Simulation summary

We ran DFT (PBEsol) on the band of the twist of NH2 bonded to Hf and Si (mixed with the rock of NH2 bonded to Hf and Si; the 3rd highest in wavenumber of 3 such; one mode per cell) at the reacting site after the step N-H* + HfBr4 → N-HfBr3* + HBr on β-Si3N4(0001) with 6.0 NH2/nm² and 6.0 NH/nm² (computational cell 1.5 nm² in area) (remark: such values missed their lab check in r2SCAN+rVV10; the product may have lower forms; less sure, as it couples to atoms that were held) and found that its harmonic wavenumber is 669 cm-1.